According to PBEsol+DMFT at 600 K, paramagnetic, La2AlCrO6 (R-3, no. 148) (double counting: following, kelvin: 600) has a maximum single-axis long-lived local moment of the paramagnetic phase from DMFT of 2.9 Bohr magnetons and a largest DMFT instantaneous on-site magnetic moment (z component) of 3.04 Bohr magnetons.
According to r2SCAN+rVV10, 4H-GaP has a crystal density of 4.16 g/cc, a decomposition energy (negative if stable) of -433 meV atom⁻¹ and a cohesive energy of 3.80 eV atom⁻¹. As measured, GaP (F-43m) has a cohesive energy of 167 kcal/mol (atomization energy per formula unit). As measured, GaP (zincblende, F-43m) has a density of 4.14 g/cm³ (300 K).
At the r2SCAN+rVV10 level, PbZrF6 (Cmme) shows an average voltage vs. Li down to 1.5 V of 2.53 V, a gravimetric Li capacity (1.5 V lower cut-off) of 130 mAh/g and a ΔV/V (Li half-cell, discharged to 1.5 V) of 12 %.
According to r²SCAN, Ti2NiP2 (Pmn21) has a volume per atom of 14.1 Å³ per atom.
At the r2SCAN+rVV10 level, GdMgAu2 (I4/mmm) shows a volume per atom of 20.7 Å³ per atom.
At the r2SCAN+rVV10 level, Cs2VTe3 (C2/m) shows a formation energy of -0.92 eV atom⁻¹.
At the RPBE level, In2Sn7 (R-3m, no. 166) (compare: mixture) shows a GGA-RPBE atomic volume of 29.12 Å³ per atom and an energy of formation E_f at the RPBE level of 0.074 eV atom⁻¹.
According to r2SCAN+U, BaTmFe4O7 (C2) has a formation energy of -2.25 eV atom⁻¹.